DFT results

With HSE06-D3(BJ)//r2SCAN+rVV10, we obtain for bis(ethylcyclopentadienyl)ruthenium adsorbed on a full inhibitor layer of butyltrihydroxysilane (bound by Si(nBu)(OH)3 → SiC4H11O3* + H*; 2.8 per nm²) on methylated amorphous SiO2 (a model of SiOCH), with 2.8 Si-CH3 and 1.4 OH per nm² (1.45 nm² cell) (remark: not checked against measurements; one patch of a glass that a learned potential made; the slab may have a lower form) a molecular adsorption energy (negative if bound) of -0.82 eV. Calculations on MoCl5 adsorbed on a full inhibitor layer of pentanenitrile (bound by BuCN → C5H8N* + ½ H2; 2.7 per nm²) on bare W(110) slab (1.48 nm² cell) with rev-vdW-DF2//r2SCAN+rVV10 (remark: not checked against measurements) yield a molecular adsorption energy (negative if bound) of -1.54 eV. With optB88-vdW//r2SCAN+rVV10, we obtain for bis(ethylcyclopentadienyl)ruthenium adsorbed on a full inhibitor layer of acetic acid (bound by AcOH → C2H3O2* + ½ H2; 7.6 per nm²) on bare Ru(0001) (1.57 nm² cell) (remark: not checked against measurements) a molecular adsorption energy (negative if bound) of -0.63 eV. With rev-vdW-DF2//r2SCAN+rVV10, we obtain for acetylacetone (enol) adsorbed on bare Mo(110) slab (1.12 nm² cell) (remark: this method missed its lab check on desorption) a molecular adsorption energy (negative if bound) of -2.55 eV. With ωB97M-V//r2SCAN+rVV10, we obtain for MoOF4 adsorbed on beta-Si3N4 (0001) with 6.0 OH and 6.0 NH groups per nm² (1.50 nm² cell) (remark: not checked against measurements; includes a surface proton's move; the slab has a lower form) a molecular adsorption energy (negative if bound) of -1.17 eV. Calculations on (cyclopentadienyl)tris(dimethylamido)hafnium adsorbed on a full inhibitor layer of 2,2,6,6-tetramethyl-3,5-heptanedione (enol) (bound by Hthd + OH* → C11H19O2* + H2O; 1.7 per nm²) on amorphous HfO2 with 6.7 OH per nm² (1.19 nm² cell) with r2SCAN+rVV10 (remark: not checked against measurements; one patch of a glass that a learned potential made) yield a molecular adsorption energy (negative if bound) of -0.77 eV. With HSE06-D3(BJ)//r2SCAN+rVV10, we obtain for MoO2Cl2 adsorbed on a full inhibitor layer of aniline (bound by aniline + OH* → C6H6N* + H2O; 2.7 per nm²) on amorphous MoO3 with 4.1 OH/nm² (model of the native oxide on Mo) (1.46 nm² cell) (remark: not checked against measurements; one patch of a glass that a learned potential made) a molecular adsorption energy (negative if bound) of -0.87 eV. Calculations on methoxo(methyl)bis(methylcyclopentadienyl)hafnium adsorbed on hydroxylated monoclinic ZrO2(-111) facet bearing 4.5 bridging OH groups per square nanometer (1.33 nm² cell) with r2SCAN+rVV10 (remark: not checked against measurements; includes a rearrangement of the surface) yield a molecular adsorption energy (negative if bound) of -1.63 eV.